- monoclinic SrSnO2 (strontium tin oxide) (space group #11), (010)-oriented surface, thickness t = 6.6 Å: HSE06@PBE calculated bandgap energy 3.0 eV
- C15 HfV2 (space group #227): revTPSS average DOS within approximately ±0.4 eV of the Fermi level 2.000 states/eV per atom
- hexagonal ordered Hf0.5Zr0.5N (space group #187): DFT (PBEsol) average DOS within approximately ±0.2 eV of the Fermi level 0.281 states/eV per atom
- 4H-silicon carbide (10-10) surface, slab thickness 10.7 Å, H-passivated: PBE0@PBE E_vac − E_CBM 1.7 eV
- monoclinic Hf5NbC6 (hafnium niobium carbide) (space group #12): MACE-MPA-0 (machine-learned potential) heat of formation -1.0 eV atom⁻¹
- orthorhombic Mn3FeCo4B4 (manganese iron cobalt boride) (space group #38): DFT (PBE) average DOS within approximately ±0.4 eV of the Fermi level 0.834 states/eV per atom, spin polarization near the Fermi level -7.45 %, largest local magnetic moment (spin contribution) 1.569 μ_B
- IrO2 (space group P42/mnm): DFT (PBE) unit-cell edge length a 4.541 Å, lattice parameter c 3.188 Å; vs experimental value: a = 4.5, c = 3.15 Å (C4 (rutile) type)
- CdZnSe2 (space group P3m1), (11-20) surface, 4.1 Å film: DFT-LDA E_vac − E_VBM 6.2 eV
- monoclinic ordered NiGe0.5Si0.5 (010) surface (space group #11), thickness t = 6.8 Å: DFT (PBE) work function φ 4.6 eV
- monoclinic Na2LiRh3O6 (sodium lithium rhodium oxide) (space group #12), (010)-oriented surface, thickness t = 14.1 Å: r2SCAN meta-GGA surface energy 2.0 J m⁻²
- Mo2S3Se (space group P21/m), sheet, 3 layers: HSE06 hybrid DFT calculated lowest direct bandgap 1.988 eV
- hexagonal intermetallic ThRh2 (10-10) surface (space group #194), thickness t = 12.1 Å: DFT (PBEsol) calculated bandgap energy 0.0 eV
- rhombohedral ordered Rb0.5K0.5H (space group #166), neutral H self-interstitial (H_i), 28-atom simulation cell: r2SCAN+D3(BJ) net spin magnetic moment per cell 1 μ_B, largest local magnetic moment (spin contribution) 0.033 μ_B
- Ti2ZrTaGe4Si4 (space group C222): LAK (remark: doubtful: it includes the strain energy of another functional's geometry) heat of formation -0.3 eV atom⁻¹
- InGaP2 (space group P3m1), neutral In vacancy, 36-atom cell, from the pure elements: r2SCAN+D4 (remark: doubtful) formation enthalpy 4.2 eV
- monoclinic AlInGa4As6 (aluminum indium gallium arsenide) (space group #8), (010)-oriented surface, thickness t = 12.2 Å: DFT (PBEsol) E_vac − E_VBM 5.0 eV